Crystal	Space group	Case	Method	Remark	Result
ZrTa₂C₂	Immm, no. 71	-	r2SCAN+SOC	-	atomic volume 13.9 A^3/atom
CsCo2P2	I4/mmm	-0.8% uniaxial strain along [001]	HSE	without LO-TO splitting	highest optical phonon frequency at Γ 417 1/cm